| formula | system | theory | remark | initial-state Ga 1s binding-energy shift (relative to its element's mean in the defect-free film) [eV] | initial-state Ga 1s binding-energy shift (relative to the same atom without the defect) [eV] |
|---|---|---|---|---|---|
| amorphous In-Ga oxide (In:Ga = 1:5) | Ga atom (bonded to 4 O; to 5 O without the defect; 3.72 Å from the defect) at an O vacancy with one H 3.0 Å away (charge -1; as H on metal; the missing O was bonded to 3 Ga; the metals nearest to the vacant site are Ga at 1.4 Å, Ga at 1.7 Å, Ga at 2.2 Å, Ga at 3.5 Å and Ga at 3.5 Å) | r²SCAN | not checked against measurements; a learned potential made the glass; metals trap two of the electrons, and in HSE06 such forms are almost never as stable as charge +1; includes a lasting rearrangement of the glass; without the cell's charged background, about 0.2 eV higher per unit of positive charge; with the core hole its sign may differ | -0.10 | -0.07 |
| amorphous Ga-Zn-O with Ga:Zn = 2:1 | Ga atom (with a share of the trapped electrons; neighbours O at 1.88, 1.89 and 2.01 Å; nearest metal Zn at 2.39 Å; 3.34 Å from the defect) at interstitial H (charge -1; as a hydroxyl; nearest metals Ga at 2.5 Å, Zn at 2.6 Å, Ga at 2.7 Å, Zn at 2.7 Å and Zn at 2.9 Å) | r²SCAN | not checked against measurements; a learned potential made the glass; metals trap two of the electrons; includes a lasting rearrangement of the glass; without the cell's charged background, about 0.2 eV higher per unit of positive charge; with the core hole its sign may differ | -0.42 | 0.05 |
| amorphous multicomponent oxide with In, Ga and Zn cations in a mole ratio of 2:3:1 | Ga atom (bonded to 4 O; 2.75 Å from the defect) at an O vacancy (charge +2; the missing O was bonded to 2 In, 1 Ga and 1 Zn; nearest metals In at 2.3 Å, In at 2.6 Å, Zn at 2.7 Å, Ga at 2.7 Å and In at 3.4 Å) | r²SCAN | not checked against measurements; a learned potential made the glass; without the cell's charged background, about 0.2 eV higher per unit of positive charge; with the core hole its sign may differ | 0.26 | 0.12 |
| amorphous Ga2O3 | Ga atom (bonded to 4 O; to 5 O without the defect; 2.27 Å from the defect) at an O vacancy holding one H (charge +1; as H on metal; the missing O was bonded to 3 Ga; nearest metals Ga at 1.7 Å, Ga at 2.1 Å, Ga at 2.3 Å, Ga at 3.3 Å and Ga at 3.3 Å) | r²SCAN | not checked against measurements; a learned potential made the glass; without the cell's charged background, about 0.2 eV higher per unit of positive charge; with the core hole its sign may differ | 0.17 | 0.14 |
| amorphous In-Ga-O with In:Ga = 1:2 | Ga atom (bonded to 5 O; 2.85 Å from the defect) at an O vacancy holding two H (charge +2; as one H on metal and a hydroxyl; the missing O was bonded to 3 Ga; nearest metals Ga at 1.8 Å, Ga at 2.3 Å, Ga at 2.7 Å, Ga at 3.0 Å and Ga at 3.0 Å) | r²SCAN | not checked against measurements; a learned potential made the glass; without the cell's charged background, about 0.2 eV higher per unit of positive charge; with the core hole its sign may differ | 0.30 | 0.01 |
| amorphous Ga-Zn-O with Ga:Zn = 1:1 | Ga atom (bonded to 4 O; 3.83 Å from the defect) at an O vacancy (charge +2; the missing O was bonded to 1 Ga and 3 Zn; nearest metals Ga at 2.2 Å, Zn at 2.7 Å, Zn at 2.8 Å, Zn at 2.8 Å and Zn at 3.1 Å) | r²SCAN | not checked against measurements; a learned potential made the glass; includes a lasting rearrangement of the glass; without the cell's charged background, about 0.2 eV higher per unit of positive charge; with the core hole its sign may differ | 0.07 | 0.04 |
| amorphous In-Ga-Zn oxide (In:Ga:Zn = 1:4:1) | Ga atom (with a share of the trapped electrons; neighbours O at 1.87, 1.89 and 2.09 Å; nearest metal Zn at 2.47 Å; 1.49 Å from the defect) at an O vacancy (charge 0; the missing O was bonded to 1 In, 2 Ga and 1 Zn; nearest metals Ga at 1.5 Å, Zn at 1.7 Å, Ga at 2.3 Å, In at 2.3 Å and Ga at 3.5 Å) | r²SCAN | not checked against measurements; a learned potential made the glass; with the core hole its sign may differ | -0.14 | -0.12 |
| amorphous Ga-Zn-O with Ga:Zn = 5:1 | Ga atom (with a share of the trapped electrons; neighbours O at 1.86, 1.89 and 1.96 Å; nearest metal Ga at 2.49 Å; 1.52 Å from the defect) at an O vacancy (charge 0; the missing O was bonded to 3 Ga; nearest metals Ga at 1.5 Å, Ga at 1.7 Å, Ga at 2.4 Å, Ga at 3.1 Å and Ga at 3.4 Å) | r²SCAN | not checked against measurements; a learned potential made the glass; with the core hole its sign may differ | 0.06 | -0.07 |